Simulation summary

We ran PBE+D3(BJ) on F_i[0] in MoNbS4 [Pmma] (24-atom host supercell) and found that its maximum host-atom displacement Δr_max is 0.139 Å.

When Sc_i[0] in Sc2YN3 [C2/m] (24-atom host supercell) is calculated with DFT (PBE), the maximum host-atom displacement Δr_max is 0.416 Å.

We ran DFT (r2SCAN) on Ge_i[0] in Sn2GeSi9 [P31m] (36-atom host supercell) and found that its maximum host-atom displacement Δr_max is 0.094 Å.

When Al_i[0] in AlGaIn2O4 [P-3m1] (32-atom host supercell) is calculated with DFT (PBEsol), the maximum host-atom displacement Δr_max is 1.855 Å.

When Ge_i[0] in ordered Ge0.3Si0.7 [Cm] (30-atom host supercell) is calculated with DFT (PBEsol), the maximum host-atom displacement Δr_max is 1.462 Å.

When Ag_i[0] in AgAu2 [Immm] (27-atom host supercell) is calculated with DFT (PBEsol), the maximum host-atom displacement Δr_max is 0.464 Å.

We ran DFT (PBEsol) on Cu_i[0] in grattarolaite (Fe3PO7) [R3m] (33-atom host supercell) (remark: not the ground state) and found that its maximum host-atom displacement Δr_max is 0.236 Å.

We ran DFT (PBE) on H_i[0] in EuBaSi4 [P-3m1] (24-atom host supercell) and found that its maximum host-atom displacement Δr_max is 0.249 Å.

We ran DFT (PBEsol) on O_i[0] in LiF (lithium fluoride) (32-atom host supercell) and found that its maximum host-atom displacement Δr_max is 0.764 Å.

When Li_i[0] in novgorodovaite (CaCH2O3Cl) (32-atom host supercell) is calculated with DFT (PBEsol), the maximum host-atom displacement Δr_max is 1.512 Å.

When a neutral Cu interstitial in TiSnS2Se2 [P3m1] (24-atom cell) is calculated with r²SCAN+D3(BJ), the maximum host-atom displacement Δr_max is 0.202 Å.

When W_i[0] in ordered WS1.75Se0.25 [Cm] (24-atom host supercell) is calculated with PBE+D3(BJ) (remark: doubtful: the cells may differ in a second way, such as a distortion that only some of them made, so their differences needn't come from the stated change), the maximum host-atom displacement Δr_max is 0.969 Å.

When Li_i[0] in wurtzite carborundum (36-atom host supercell) is calculated with DFT (PBEsol), the maximum host-atom displacement Δr_max is 0.105 Å.

When a neutral As interstitial in zinc-blende AlAs [F-43m] (54-atom cell) is calculated with DFT (PBE), the maximum host-atom displacement Δr_max is 1.300 Å.

We ran DFT (PBEsol) on Cu_i[0] in Cu2As [P4/nmm] (24-atom host supercell) and found that its maximum host-atom displacement Δr_max is 0.226 Å.

When H_i[0] in ZnCdMgO3 [Cm] (36-atom host supercell) is calculated with DFT (PBEsol), the maximum host-atom displacement Δr_max is 0.396 Å.